Formula, Space group, Theory, net magnetic moment μ [Bohr magnetons per atom]
C12H10CuN12, P-1, mTASK, 0.0